Computed values

| Compound | Case | Method | Remark | Result |
|---|---|---|---|---|
| O vacancy with added H and OH near the interface of amorphous SiO2 on monolayer MoS2 | 1.8 Å from interface 1 on the amorphous SiO2 side | HISS | one site in one model; a lower structure may be missing; not checked against measurements | passivation reaction energy (negative if exothermic) exchanging atoms with H2 molecules and O2 molecules (Fermi level at mid-gap of monolayer MoS2) -5.55 eV; passivation reaction energy (negative if exothermic) from H2O (Fermi level at mid-gap of monolayer MoS2) -2.79 eV |
| regular Si-Si bond with added H and OH near the interface of Si4O5N2 on Si(001) | 0.1 Å from interface 2 on the amorphous Si4O5N2 side | r2SCAN | one site in one model; a lower state of another sort isn't counted; a lower structure may be missing; its depth differs with its charge; not checked against measurements | passivation reaction energy (negative = exothermic) with H2 and O2 molecules as reservoirs, EF at mid-gap of Si -2.90 eV; passivation reaction energy (negative if exothermic) from H2O (Fermi level at mid-gap of Si) -0.42 eV |